Compound	System	Method	Remark	Result
rearranged form of amorphous HfO2 with F, then modified (added HF: 5.0 per nm²)	recoil ejection of HF from the surface, HF launched as a whole along the outward normal, its F having 1 bond to surface Hf and lying 2.49 Å below the outermost atom, 1.19 nm² surface cell, T = 0 K	r2SCAN meta-GGA	not checked against measurements; a learned potential made the glass	frozen-atom removal energy (to take neutral HF far away with every atom frozen) 1.83 eV
I-modified H-Si(111) (originally one H on each top Si, 5.2 I/nm² in place of H)	recoil ejection of SiI from the surface, outward momentum normal to the surface imparted to the entire SiI moiety, attached via 3 Si–Si bonds with its Si lying 2.45 Å beneath the topmost atom, 1.15 nm² simulation cell, 0 K	PBEsol on r2SCAN geometries	the same calculation in r2SCAN missed its lab check on differences between elements' cohesive energies	frozen-atom removal energy (to take neutral SiI far away with every atom frozen) 5.90 eV